Q: What does r²SCAN give for hexagonal TiRuAs in P-62m, no. 189?
A: The ε′(633 nm) is 9.1 and the Im(ε) at 633 nm is 28.

Q: What does r²SCAN give for Hf4CuSi in P4/mcc?
A: The ε′(633 nm) is 0.35 and the Im(ε) at 633 nm is 19.

Q: What does r²SCAN give for Ni4Pd5Ag in P4/mmm?
A: The ε′(633 nm) is -14 and the Im(ε) at 633 nm is 18.

Q: What does r2SCAN+rVV10 give for Y6Si2Te3Se in C2/m?
A: The ε′(633 nm) is 5.1 and the Im(ε) at 633 nm is 9.6.

Q: What does r2SCAN+rVV10 give for hexagonal Co2SbTe2 in P6_3/mmc, no. 194?
A: The ε′(633 nm) is -0.31 and the Im(ε) at 633 nm is 14.

Q: What does r²SCAN give for tetragonal Pt4Cu3Ga in I4/mmm, no. 139?
A: The ε′(633 nm) is -3.1 and the Im(ε) at 633 nm is 18.

Task: estimate the r²SCAN result for tetragonal Cu2MgMnS4 in I-42m, no. 121.
Answer: ε′(633 nm) 2.2 and Im(ε) at 633 nm 0.86

Q: What does r²SCAN give for rhombohedral YCo2Cu in R3m, no. 160?
A: The ε′(633 nm) is -1.9 and the Im(ε) at 633 nm is 20.

Q: What does r²SCAN give for CaFe6Ge6 in P6/mmm?
A: The ε′(633 nm) is 5.9 and the Im(ε) at 633 nm is 21.

Q: What does r²SCAN give for orthorhombic La3Mg2Co in Cmmm, no. 65?
A: The ε′(633 nm) is -8.7 and the Im(ε) at 633 nm is 19.

Q: What does r²SCAN give for cubic LaYPd4 in F-43m, no. 216?
A: The ε′(633 nm) is -5.0 and the Im(ε) at 633 nm is 19.

Q: What does r²SCAN give for tetragonal TaPt3Al2 in P4/mmm, no. 123?
A: The ε′(633 nm) is -3.1 and the Im(ε) at 633 nm is 14.

Q: What does r²SCAN give for monoclinic Ba2CuAu6Bi in C2/m, no. 12?
A: The ε′(633 nm) is -6.9 and the Im(ε) at 633 nm is 17.

Task: estimate the r²SCAN result for tetragonal Ca4In3Al in P4/mmm, no. 123.
Answer: ε′(633 nm) -10 and Im(ε) at 633 nm 13

Task: estimate the r²SCAN result for SrRu2Ge2 in I4/mmm.
Answer: ε′(633 nm) 4.1 and Im(ε) at 633 nm 13

Task: estimate the r²SCAN result for tetragonal Sc8GaS4 in I4/m, no. 87.
Answer: ε′(633 nm) -0.01 and Im(ε) at 633 nm 13

Task: estimate the r²SCAN result for monoclinic La4Pt2Ag5 in P2/m, no. 10.
Answer: ε′(633 nm) -5.4 and Im(ε) at 633 nm 12

Task: estimate the r²SCAN result for triclinic Ti2Ta4Nb in P-1, no. 2.
Answer: ε′(633 nm) -4.6 and Im(ε) at 633 nm 13

Q: What does r²SCAN give for rhombohedral Sr2Ca2Zn3 in R-3m, no. 166?
A: The ε′(633 nm) is -6.2 and the Im(ε) at 633 nm is 7.7.

Task: estimate the r²SCAN result for tetragonal LaAu4GaAl8 in I4/mmm, no. 139.
Answer: ε′(633 nm) 0.91 and Im(ε) at 633 nm 11

Task: estimate the r²SCAN result for tetragonal La2CuZn4Ge3 in P-4m2, no. 115.
Answer: ε′(633 nm) 5.3 and Im(ε) at 633 nm 25

Q: What does r²SCAN give for rhombohedral Sc2BiS in R3m, no. 160?
A: The ε′(633 nm) is 0.94 and the Im(ε) at 633 nm is 18.

Task: estimate the r²SCAN result for rhombohedral HfTiCN in R3m, no. 160.
Answer: ε′(633 nm) 0.82 and Im(ε) at 633 nm 4.5

Task: estimate the r²SCAN result for monoclinic Ni3RhSi4 in Pm, no. 6.
Answer: ε′(633 nm) 8.5 and Im(ε) at 633 nm 18